Computed values

With Boltzmann equation in r2SCAN+U, with Ra's mass set to 137.3, we obtain for Ra2U2O7 (space group Imma) (temperature: 600, mass of: Ra, mass: 137.3) a mean phonon Γ/ω at 600 K (r2SCAN+U BTE, atomic mass of one species altered) of 7.70 %, a fraction of κ_L due to wave-like tunneling at 600 K from the r2SCAN+U Boltzmann transport equation with one element's atomic mass altered of 43.00 %, a four-phonon scattering fraction for heat-carrying phonons at 600 K (BTE, r2SCAN+U, one element's mass changed) of 18.0 % and a phonon mean free path at 50% cumulative lattice thermal conductivity at 600 K (BTE, r2SCAN+U, one element's mass changed) of 2.6 nm.